First-principles data

crystal & symmetry & case & functional & remark & result \\
\hline
TaScO$_{4}$ & No. 65 & - & MACE-MPA-0 (machine-learned potential) & - & E$_{form}$ -3.33 eV atom⁻¹ \\
WGeSi & No. 63 & - & LDA & - & E$_{form}$ -0.21 eV atom⁻¹ \\
InYAg$_{2}$Te$_{4}$ & No. 17 & 2/2 SL & PET-OMat-S (machine-learned potential) & - & bulk elastic modulus 35 GPa \\
SnK$_{2}$GeSb$_{2}$ & No. 156 & 1/1 SL & LDA & - & E$_{form}$ -0.30 eV atom⁻¹ \\
BaSrTiSnO6 & P4/mmm & 2 + 2 superlattice & PBEsol & - & effective mass of electrons 0.64 m0 \\
ZnPdTiHf & No. 123 & 4/4 SL & PBEsol & - & volume 16.3 A^3/atom \\
BInP$_{2}$ & No. 115 & - & PET-MAD-S 1.6 (machine-learned potential) & - & volume 17.8 A^3/atom \\
Zn3SSeTe & Cm & - & r2SCAN & doubtful: it includes the strain energy of another functional's geometry & E$_{form}$ -0.77 eV atom⁻¹ \\